DFT results

crystal & case & theory & remark & core-level I 3d5/2 binding-energy shift (relative to I bonded to Si in gaseous SiI4, after adding the adsorbate-free surface's work function) [eV] \\
\hline
NiSi(010) (clean surface, Pnma indexing, b = shortest axis) & I atom (bonded to Si, and to Ni of the surface) of intact adsorbed SiI4, coverage 0.89 per nm² & RPBE ΔSCF on r2SCAN+rVV10 geometries & not checked against measurements; the thin slab distorts; the surface is metastable, as it has a lower form; partly dissociated, with a bond stretched by over 18%; at best metastable, as a reacted form is lower & -2.24 \\